DFT results

According to MACE-MPA-0+D3(BJ) (machine-learned potential), ordered Mg0.5Cd0.25Zn0.25O [P3m1, no. 156] has a bulk modulus K of 115 GPa. According to PET-OMat-S (machine-learned potential), RuCuAl4 [R-3m] has a bulk modulus K of 105 GPa. According to PET-OMat-S (machine-learned potential), ordered MgSn0.5Si0.25Ge0.25N2 [P1, no. 1] has a bulk modulus K of 134 GPa. At the PET-MAD-S 1.6+D3(BJ) (machine-learned potential) level, Bi2Sb2Se3TeS2 [Pm] shows a bulk modulus K of 34 GPa.